Calculated properties

[DFT-LDA] magnesium nickel phosphide (Mg3Ni3P4) (space group P-43m, no. 215): volume per atom = 15.5 Å^3/atom